{"compound": "P42/mnm SnO2 with [Ti_Sn] = 1.1×10²¹ cm⁻³ (4.17% of Sn sites)", "system": "periodic array of neutral dopants, at the undoped r2SCAN lattice, no spin-orbit coupling", "method": "r2SCAN", "remark": "not checked against measurements", "relative conduction band velocity at E_F assuming one electron per dopant (doped over undoped, with the dopant-array band-folding correction)": 0.94, "unfolded conduction band (CB) weight at the Fermi level for an electron density equal to the dopant density [%]": 95, "relative Ti weight in conduction-band states at the one-electron-per-dopant filling level [%]": 1.2, "CB weight on replaced host atom (undoped, at E_F for n = N_dopant) [%]": 2.2}
{"compound": "fluorine-terminated m-HfO2(-111) with a F surface density of 18.3 nm⁻²", "system": "ligand transfer F* + NbCl5 → Cl* + NbFCl4, which hands Cl to a top Hf atom (originally bonded to 5 F and 3 O), 1.31 nm² cell", "method": "rev-vdW-DF2//r2SCAN+rVV10", "remark": "r2SCAN+rVV10 missed its lab check on barriers; a higher saddle may lie on the way; the starting site has a lower form; the surface is metastable, as it has a lower form", "activation energy from the adsorbed state [eV]": 0.74, "transition-state energy vs. reactants at infinite separation [eV]": 0.21, "reverse activation energy from the adsorbed products [eV]": 0.94}